1. Ti2AlN (P6_3/mmc): DFT (PBE) density of states within about 0.2 eV of the Fermi level 0.478 states/eV per atom
2. fcc Pt: r2SCAN meta-GGA phonon-limited resistivity at 300 K 10.5 μΩ cm; vs experiment: resistivity 10 μΩ cm (293 K)